Calculated properties

Calculations on a surface Ru atom (bonded to 9 Ru, and to O and C of the adsorbate; level with the adsorbate-free surface's top heavy atom) beside reacted W(CO)6 (split into C5O5W (on Ru) and CO (on Ru)) on clean Ru(0001) (coverage 0.99 per nm²) with r2SCAN on r2SCAN+rVV10 geometries (remark: other products may be lower) yield a Bader atomic charge q(Ru) in the electronic ground state of 0.20 e and a net Bader charge of the core-ionized ruthenium atom, core-hole charge included of -0.11 e.